Calculated properties

Task: estimate the HSE result for Tc on Zr's site in monoclinic ZrO2 in P21/c (net spin 3 μB at charge 0 and 2 μB at charge -1) (remark: such barriers missed their lab check, and real ones can be far lower).
Answer: classical capture barrier from the configuration-coordinate curves (electron capture at charge 0) 0.11 eV and Marcus capture barrier (electron capture at charge 0) 0.09 eV

Task: estimate the HISS result for a Sn atom occupying a Ga lattice site next to an O vacancy in β-gallium oxide in C2/m, no. 12 (4 O around the Ga site (mean 1.84 Å) and 3 Ga around the O site (mean 1.91 Å), M = 1 μ_B for charge +2, 0 μ_B for charge +1, charge +2 in its metastable form) (remark: one charge is never the lowest (negative U); the pair isn't bound at some charges; such barriers missed their lab check, and real ones can be far lower).
Answer: classical capture barrier from the configuration-coordinate curves (electron capture at charge +2) 1.26 eV and Marcus capture barrier (electron capture at charge +2) 1.36 eV

Task: estimate the HISS result for a Ga antisite on the As site next to the H interstitial in zinc blende gallium arsenide in F-43m, no. 216 (total magnetic moment 1 μB for q = 0 and 0 μB for q = -1) (remark: such barriers missed their lab check, and real ones can be far lower).
Answer: classical capture barrier from the configuration-coordinate curves (electron capture at charge 0) 0.43 eV, Marcus capture barrier (electron capture at charge 0) 0.65 eV and Marcus capture barrier (hole capture at charge -1) 0.08 eV

Task: estimate the HSE result for a N atom occupying an O lattice site in hexagonal lanthanum oxide in P-3m1, no. 164 (N↑ − N↓ equivalent to 1 μB at q = +4 and 2 μB at q = +3, higher-lying local minimum at q = +4) (remark: may be a broken-symmetry spin state; one charge is never the lowest (negative U); the carrier changes its orbital on the way; the host also self-traps holes; such barriers missed their lab check, and real ones can be far lower).
Answer: classical capture barrier from the configuration-coordinate curves (hole capture at charge +3) 0.17 eV and Marcus capture barrier (hole capture at charge +3) 0.15 eV

Task: estimate the HISS result for a B-vacancy complex in diamond-cubic germanium (total magnetic moment 1 μB for q = -2 and 0 μB for q = -3) (remark: the pair isn't bound at some charges; from an extrapolated curve; such barriers missed their lab check, and real ones can be far lower).
Answer: classical capture barrier from the configuration-coordinate curves (hole capture at charge -3) 2.23 eV

Task: estimate the DD-r2SCAN result for a Nb atom occupying a Ge lattice site in tetragonal germanium dioxide (total magnetic moment 0 μB for q = +1 and 1 μB for q = 0) (remark: such barriers missed their lab check, and real ones can be far lower).
Answer: classical capture barrier from the configuration-coordinate curves (electron capture at charge +1) 0.17 eV, Marcus capture barrier (electron capture at charge +1) 0.17 eV, classical capture barrier from the configuration-coordinate curves (hole capture at charge 0) 1.92 eV and Marcus capture barrier (hole capture at charge 0) 1.82 eV

Q: What does DD-r2SCAN give for a Be atom occupying a Ga lattice site next to a Ca atom occupying a Ga lattice site in wurtzite gallium nitride in P6_3mc, no. 186 (total magnetic moment 0 μB for q = 0 and 1 μB for q = -1) (remark: the carrier changes its orbital on the way; one vibration describes it poorly; such barriers missed their lab check, and real ones can be far lower)?
A: The classical capture barrier from the configuration-coordinate curves (hole capture at charge -1) is 0.35 eV.

Task: estimate the r²SCAN result for Ti on Hf's site next to interstitial N in monoclinic HfO2 in P21/c (net spin 0 μB at charge +1 and 1 μB at charge 0, in a metastable form at charge +1) (remark: one charge is never the lowest (negative U); such barriers missed their lab check, and real ones can be far lower).
Answer: classical capture barrier from the configuration-coordinate curves (electron capture at charge +1) 1.25 eV and Marcus capture barrier (electron capture at charge +1) 1.32 eV

Q: What does HSE give for a C atom occupying a Si lattice site next to the H interstitial in quartz (silica) in P3_221, no. 154 (N↑ − N↓ equivalent to 0 μB at q = +1 and 1 μB at q = 0, higher-lying local minimum at q = +1) (remark: it has rearranged away from the named sites; one charge is never the lowest (negative U); one vibration describes it poorly; such barriers missed their lab check, and real ones can be far lower)?
A: The classical capture barrier from the configuration-coordinate curves (hole capture at charge 0) is 0.98 eV and the Marcus capture barrier (hole capture at charge 0) is 0.69 eV.

Task: estimate the r²SCAN result for interstitial Al in α-Al2O3 in R-3c (net spin 0 μB at charge +1 and 1 μB at charge 0, in a metastable form at charge +1) (remark: a lower electronic state was found; from an extrapolated curve; such barriers missed their lab check, and real ones can be far lower).
Answer: classical capture barrier from the configuration-coordinate curves (electron capture at charge +1) 0.25 eV, Marcus capture barrier (electron capture at charge +1) 0.20 eV and Marcus capture barrier (hole capture at charge 0) 1.65 eV

Task: estimate the DD-r2SCAN result for a vanadium atom occupying a Ti lattice site in rutile (titanium dioxide) (total magnetic moment 0 μB for q = +1 and 1 μB for q = 0) (remark: depends on the cell's size; the host also self-traps holes; such barriers missed their lab check, and real ones can be far lower).
Answer: classical capture barrier from the configuration-coordinate curves (hole capture at charge 0) 0.16 eV and Marcus capture barrier (hole capture at charge 0) 0.05 eV

Q: What does HISS give for a Ca vacancy in calcium fluoride in Fm-3m, no. 225 (total magnetic moment 1 μB for q = +1 and 0 μB for q = 0) (remark: one vibration describes it poorly; such barriers missed their lab check, and real ones can be far lower)?
A: The classical capture barrier from the configuration-coordinate curves (electron capture at charge +1) is 1.98 eV.

Q: What does DD-r2SCAN give for a Cu atom occupying a Zn lattice site next to an O vacancy in wurtzite zinc oxide (total magnetic moment 0 μB for q = +1 and 1 μB for q = 0) (remark: a lower electronic state was found; one charge is never the lowest (negative U); one vibration describes it poorly; such barriers missed their lab check, and real ones can be far lower)?
A: The classical capture barrier from the configuration-coordinate curves (hole capture at charge 0) is 0.00 eV.

Q: What does r²SCAN give for an Ag atom occupying a Mg lattice site in rock salt magnesium oxide (total magnetic moment 1 μB for q = +2 and 2 μB for q = +1) (remark: one charge would lose its carrier to a band; such barriers missed their lab check, and real ones can be far lower)?
A: The classical capture barrier from the configuration-coordinate curves (hole capture at charge +1) is 0.32 eV.

Task: estimate the r²SCAN result for a Na atom occupying an In lattice site in bixbyite indium oxide in Ia-3, no. 206 (6-fold O-coordinated In site, mean distance 2.19 Å, total magnetic moment 1 μB for q = +1 and 0 μB for q = 0) (remark: the same atoms are lower as another defect; the host also self-traps holes; from an extrapolated curve; such barriers missed their lab check, and real ones can be far lower).
Answer: classical capture barrier from the configuration-coordinate curves (hole capture at charge 0) 0.08 eV and Marcus capture barrier (hole capture at charge 0) 0.11 eV

Q: What does HISS give for an Al atom occupying a Sn lattice site in cassiterite (tin dioxide) (total magnetic moment 2 μB for q = +1 and 1 μB for q = 0) (remark: from an extrapolated curve; such barriers missed their lab check, and real ones can be far lower)?
A: The classical capture barrier from the configuration-coordinate curves (electron capture at charge +1) is 0.47 eV.

Task: estimate the DD-r2SCAN result for a F atom occupying an O lattice site in disilicon dinitride oxide in Cmc2_1, no. 36 (N↑ − N↓ equivalent to 1 μB at q = 0 and 0 μB at q = -1, higher-lying local minimum at q = -1) (remark: one charge is never the lowest (negative U); such barriers missed their lab check, and real ones can be far lower).
Answer: classical capture barrier from the configuration-coordinate curves (electron capture at charge 0) 0.17 eV and Marcus capture barrier (electron capture at charge 0) 0.15 eV

Q: What does HISS give for an Al atom occupying a Si lattice site next to a C vacancy in 4H-silicon carbide (C_h–Si_k site pair, total magnetization 1 μ_B (q = 0) and 0 μ_B (q = -1)) (remark: the spin is unsure; from an extrapolated curve; such barriers missed their lab check, and real ones can be far lower)?
A: The classical capture barrier from the configuration-coordinate curves (hole capture at charge -1) is 2.36 eV.

Task: estimate the HSE result for the N interstitial in HZO in Pc, no. 7 (N↑ − N↓ equivalent to 0 μB at q = +5 and 1 μB at q = +4, higher-lying local minimum at q = +4) (remark: one charge is never the lowest (negative U); an unsure charge correction; the carrier changes its orbital on the way; one vibration describes it poorly; a lower structure may be missing; from an extrapolated curve; such barriers missed their lab check, and real ones can be far lower).
Answer: classical capture barrier from the configuration-coordinate curves (electron capture at charge +5) 0.00 eV

Q: What does DD-r2SCAN give for a Ta atom occupying a Ga lattice site in zinc blende gallium phosphide (total magnetic moment 0 μB for q = +2 and 1 μB for q = +1) (remark: such barriers missed their lab check, and real ones can be far lower)?
A: The classical capture barrier from the configuration-coordinate curves (hole capture at charge +1) is 0.07 eV and the Marcus capture barrier (hole capture at charge +1) is 0.07 eV.

Q: What does HSE give for a Mg atom occupying a Zn lattice site next to a N atom occupying an O lattice site in IGZO in P2/m, no. 10 (ordered-cation cell, O site, neighbours 2 Ga + 2 Zn, d_avg = 2.03 Å, M = 1 μB (q = +2), M = 0 μB (q = +1), metastable at q = +2) (remark: one charge is never the lowest (negative U); the pair isn't bound at some charges; such barriers missed their lab check, and real ones can be far lower)?
A: The classical capture barrier from the configuration-coordinate curves (electron capture at charge +2) is 0.04 eV, the Marcus capture barrier (electron capture at charge +2) is 0.05 eV, the classical capture barrier from the configuration-coordinate curves (hole capture at charge +1) is 0.03 eV and the Marcus capture barrier (hole capture at charge +1) is 0.03 eV.

Task: estimate the HISS result for a Cl atom occupying an O lattice site in cuprous oxide in Pn-3m, no. 224 (total magnetic moment 0 μB for q = +1 and 1 μB for q = 0) (remark: it has rearranged away from the named sites; one charge is never the lowest (negative U); one vibration describes it poorly; such barriers missed their lab check, and real ones can be far lower).
Answer: classical capture barrier from the configuration-coordinate curves (hole capture at charge 0) 1.20 eV

Task: estimate the HSE result for substitutional Al next to substitutional Te in diamond cubic silicon (total magnetic moment 0 μB for q = +1 and 1 μB for q = 0) (remark: depends on the cell's size; such barriers missed their lab check, and real ones can be far lower).
Answer: classical capture barrier from the configuration-coordinate curves (electron capture at charge +1) 0.05 eV and Marcus capture barrier (electron capture at charge +1) 0.02 eV

Task: estimate the HSE result for a Sc atom occupying a Ce lattice site in ceria (CeO2) in Fm-3m, no. 225 (total magnetic moment 2 μB for q = +1 and 1 μB for q = 0) (remark: the same atoms are lower as another defect; the carrier changes its orbital on the way; from an extrapolated curve; such barriers missed their lab check, and real ones can be far lower).
Answer: classical capture barrier from the configuration-coordinate curves (electron capture at charge +1) 0.42 eV and classical capture barrier from the configuration-coordinate curves (hole capture at charge 0) 0.01 eV